Simulation summary

r2SCAN+rVV10 gives a surface O atom (bonded to Ga and In, and to Ga of the adsorbate; 0.4 Å below the adsorbate-free surface's top heavy atom; one of 2 alike) beside the adsorbed product of the step O-H* + O-GaEt2* → (O)2GaEt* + C2H6 (earlier: GaEt3 binds at O-H and loses Et as C2H6) on amorphous InGaZnO4 surface with OH at an areal density of 6.9 nm⁻² (surface concentration Γ = 0.86 nm⁻²) (remark: one small patch, and a learned potential made the glass; the surface is metastable, as it has a lower form; the product may have lower forms) a bond length O-Ga of 1.89 Å, a bond length O-In of 2.05 Å and a bond length O-Ga (to the adsorbate) of 1.93 Å.